First-principles data

SrBiF5 (#71) by PET-MAD-S 1.6 (machine-learned potential) → average volume per atom 21.2 Å³ per atom
Rb3Ni2F9 (#194) by PBE+U → magnetization M 0.43 Bohr magnetons per atom
NaInHfF6 (#149) by PET-OMat-S (machine-learned potential) (remark: without LO-TO splitting) → top zone-centre optical mode 561 cm⁻¹
NbW7 (P4/mmm), at 8 GPa by OFR2 → density of states N(E) averaged over approximately EF ± 0.2 eV 0.364 states/eV per atom
Zr2NbFe2 (#71) by DFT (PBEsol) → Debye temperature from elastic constants 261.5 K
ordered RePtSe2.5Te1.5 (#156) by DFT-LDA → density of states N(E) averaged over approximately EF ± 0.4 eV 0.688 states/eV per atom, spin polarisation in the vicinity of the Fermi level 7.84 %
V3ZrS8 (#166), with the lattice vectors of Hf3ZrS8 by rev-vdW-DF2 → magnetization M 0.25 Bohr magnetons per atom
ordered Sr0.5Ca0.5SO4 (#148), uniaxial [0001] strain of +1.6%, laterally clamped by HSE12 → calculated Eg^dir 8.502 eV